Computed values

r2SCAN run on H_O in a-GaSnO (Ga:Sn = 1:1) (remark: a learned potential made the glass; not checked against measurements; leaves out levels buried in the valence band; some of its traps are shallow in r2SCAN, and may ionise in a larger cell) finished: std. dev. over sites of the occupied defect KS level, charge -1 = 0.30 eV